tantalum (Im-3m), Be<sub>i</sub> migration; optB86b-vdW on r2SCAN geometries (remark: not checked against measurements); dissolution energy of Be at the rate-limiting saddle point (reference: bulk beryllium): 2.90 eV
TiB2 (P6/mmm), Au migration by the interstitial mechanism; RPBE on r2SCAN geometries (remark: not checked against measurements; may not be converged with the cell's size); dissolution energy of Au at the rate-limiting saddle point (reference: bulk gold): 13.76 eV
hafnium (P6<sub>3</sub>/mmc), Rh<sub>i</sub> migration; optB86b-vdW on r2SCAN geometries (remark: not checked against measurements); dissolution energy of Rh at the rate-limiting saddle point (reference: bulk rhodium): 1.35 eV
W (Pm-3n), Cr migration by the interstitial mechanism; r²SCAN (remark: not checked against measurements); dissolution energy of Cr at the rate-limiting saddle point (reference: bulk chromium): 6.89 eV